DFT results

[r²SCAN] LaAgHf2N4(01-13) surface (space group P-3m1, no. 164): surface energy σ = 1.09 J m⁻²
[r²SCAN] ScAl3O6(0001) surface (space group R3, no. 146): surface energy σ = 1.74 J m⁻²